When Hf-substituted rutile TiO2 (1 Hf_Ti per 8-f.u. cell) ((110) film clamped to the lattice of MoO2, space group Cm, the ideal rutile cell's axes a ≤ b) is calculated with DFT-PBEsol (remark: not checked against measurements; for one orientation of the dopants; the cell is polar, so this may be a frozen ferroelectric's response; undoped rutile TiO2 comes out much too soft; includes local shifts around the defects), the P_ionic from formal oxidation states is 5.8 μC/cm². When rutile-structured TiO2 with 2 aluminum substituted for titanium and 1 missing oxygen atom per 8 formula units (lowest arrangement found, (110) film strained 50% of the way to the lattice of IrO2, space group Cm, the ideal rutile cell's axes a ≤ b) is calculated with DFT-PBEsol (remark: not checked against measurements; the cell is polar, so this may be a frozen ferroelectric's response; undoped rutile TiO2 comes out much too soft; includes local shifts around the defects), the P_ionic from formal oxidation states is 16.6 μC/cm². When Al/F co-doped BaTiO3 perovskite (1 Al replacing Ti and 1 F replacing O per 8 f.u.) (lowest arrangement found, stress-free, space group Cm, pseudocubic axes a ≤ b ≤ c) is calculated with r2SCAN+rVV10 (remark: not checked against measurements; the cell is polar, so this may be a frozen ferroelectric's response; includes local shifts around the defects), the P_ionic from formal oxidation states is 19.0 μC/cm². We ran r2SCAN+rVV10 on the perovskite polymorph of PbTiO3 ((001) film at +1% biaxial strain, space group Amm2, pseudocubic axes a ≤ b) (remark: not checked against measurements; the cell is polar, so this may be a frozen ferroelectric's response) and found that its P_ionic from formal oxidation states is 49.4 μC/cm². When a perovskite cell of 8 BaTiO3 units with 7 of its barium atoms replaced by calcium (one quasi-random cell, stress-free, space group Pm, pseudocubic axes a ≤ b ≤ c) is calculated with DFT (LDA) (remark: not checked against measurements; the cell is polar, so this may be a frozen ferroelectric's response; includes local shifts around the defects), the P_ionic from formal oxidation states is 31.1 μC/cm². We ran DFT (LDA) on rutile TiO2 with 2 Al for Ti and 1 O vacancy in 16 formula units (lowest arrangement found, (101) film clamped to the lattice of MoO2, space group P1, the ideal rutile cell's axes) (remark: not checked against measurements; the rutile cell can't hold a distortion that may lower it; for one orientation of the dopants; the cell is polar, so this may be a frozen ferroelectric's response; undoped rutile TiO2 comes out much too soft; includes local shifts around the defects) and found that its P_ionic from formal oxidation states is 9.0 μC/cm². When the perovskite polymorph of SrTiO3 (stress-free, space group I4/mcm, pseudocubic axes a ≤ b ≤ c) is calculated with DFT (LDA) (remark: not checked against measurements; functionals disagree on whether it's polar; the soft mode is very sensitive to the pseudopotentials; omits the quantum motion that keeps real SrTiO3 non-polar), the P_ionic from formal oxidation states is 0.0 μC/cm². We ran r2SCAN+rVV10 on a rutile cell of 16 TiO2 formula units in which 1 Mg and 2 Ta occupy Ti sites (lowest arrangement found, stress-free, space group Cm, the ideal rutile cell's axes a ≤ b) (remark: not checked against measurements; the rutile cell can't hold a distortion that may lower it; functionals disagree on how polar it is; the cell is polar, so this may be a frozen ferroelectric's response; undoped rutile TiO2 comes out much too soft; includes local shifts around the defects) and found that its P_ionic from formal oxidation states is 2.7 μC/cm². When defective BaTiO3 in the perovskite structure with 1 Ba vacancy and 2 Ti-site Ta per 8 f.u. (lowest arrangement found, stress-free, space group Cm, pseudocubic axes a ≤ b ≤ c) is calculated with r2SCAN+rVV10 (remark: not checked against measurements; the cell is polar, so this may be a frozen ferroelectric's response; includes local shifts around the defects), the P_ionic from formal oxidation states is 17.3 μC/cm². When rutile TiO2 with 2 Y for Ti and 1 O vacancy in 16 formula units (lowest arrangement found, stress-free, space group P1, the ideal rutile cell's axes a ≤ b) is calculated with r2SCAN+rVV10 (remark: not checked against measurements; the rutile cell is partly reconstructed; the rutile cell can't hold a distortion that may lower it; the cell is polar, so this may be a frozen ferroelectric's response; undoped rutile TiO2 comes out much too soft; includes local shifts around the defects), the P_ionic from formal oxidation states is 11.9 μC/cm². When the rutile phase of TiO2 ((100) film clamped to the lattice of SnO2, space group Pnn2, the ideal rutile cell's axes) is calculated with DFT (LDA) (remark: not checked against measurements; the cell is polar, so this may be a frozen ferroelectric's response; undoped rutile TiO2 comes out much too soft), the P_ionic from formal oxidation states is 56.6 μC/cm². When TiO2 in the rutile structure with Ga on 1 of the Ti sites and H on 1 of the interstitial sites in 8 formula units (lowest arrangement found, stress-free, space group P1, the ideal rutile cell's axes a ≤ b) is calculated with DFT-PBEsol (remark: not checked against measurements; the cell is polar, so this may be a frozen ferroelectric's response; undoped rutile TiO2 comes out much too soft; includes local shifts around the defects), the P_ionic from formal oxidation states is 12.4 μC/cm². When perovskite-type CaTiO3 co-doped on the Ti sublattice with 1 Sc and 1 Ta per 8 formula units (lowest arrangement found, stress-free, space group P1, pseudocubic axes a ≤ b ≤ c) is calculated with DFT-PBEsol (remark: not checked against measurements; the cell is polar, so this may be a frozen ferroelectric's response; includes local shifts around the defects), the P_ionic from formal oxidation states is 7.3 μC/cm². We ran r2SCAN+rVV10 on a perovskite cell of 8 SrTiO3 units with 4 of its strontium atoms replaced by barium (one quasi-random cell, stress-free, space group Cc, pseudocubic axes a ≤ b ≤ c) (remark: not checked against measurements; the cell is polar, so this may be a frozen ferroelectric's response; omits the quantum motion that keeps real SrTiO3 non-polar; includes local shifts around the defects) and found that its P_ionic from formal oxidation states is 18.1 μC/cm². We ran DFT (LDA) on Sc/F co-doped CaTiO3 perovskite (1 Sc replacing Ti and 1 F replacing O per 8 f.u.) (lowest arrangement found, stress-free, space group P1, pseudocubic axes a ≤ b ≤ c) (remark: not checked against measurements; functionals disagree on how polar it is; the cell is polar, so this may be a frozen ferroelectric's response; includes local shifts around the defects) and found that its P_ionic from formal oxidation states is 1.1 μC/cm². When beryllium-doped anatase TiO2 (16 f.u. cell, 1 Ti → Be, 1 additional Be inserted interstitially) (lowest arrangement found, stress-free, space group P1, the ideal anatase cell's axes a ≤ b) is calculated with r2SCAN+rVV10 (remark: not checked against measurements; the cell is polar, so this may be a frozen ferroelectric's response; includes local shifts around the defects), the P_ionic from formal oxidation states is 12.3 μC/cm².